With HSE, we obtain for the complex formed by an O-site vacancy and a C-on-O substitution in monoclinic ZrO₂ (charge +1, spin 1/2, on the O site with 4 Zr at a mean 2.21 Å and the O site with 3 Zr at a mean 2.09 Å, about C1 symmetry, nucleus: Zr with 5 O at 2.05 to 2.18 Å and 1 C at 2.18 Å, 2.18 Å from the atom with the most spin) (remark: this charge is never the stable one; the isotropic part is numerically unsure by about 3 MHz; the isotropic part lacks core polarization) a smallest-magnitude principal value of the ⁹¹Zr hyperfine tensor of -9.92 MHz, a ⁹¹Zr principal hyperfine coupling constant of intermediate magnitude of -12.4 MHz and a ⁹¹Zr hyperfine interaction tensor eigenvalue of greatest magnitude of -25.4 MHz.